crystal, system, theory, remark, O 1s XPS binding energy shift (initial-state approximation) referenced to the mean of all O sites in the defect-free film [eV], "O 1s binding energy shift without final-state effects, relative to the same atom in the absence of the defect [eV]"
amorphous InGaZnO4 of low density (4.75 g/cm³), "O atom (bonded to 2 In, 1 Ga and 1 Zn; 3.27 Å from the defect) at an O vacancy (charge +2; the missing O was bonded to 1 In, 1 Ga and 1 Zn; nearest metals Zn at 1.7 Å, In at 2.3 Å, Ga at 2.3 Å, Ga at 3.3 Å and Zn at 3.5 Å)", DFT-r2SCAN, "not checked against measurements; a learned potential made the glass; without the cell's charged background, about 0.2 eV higher per unit of positive charge; with the core hole its sign may differ", 1.17, 0.23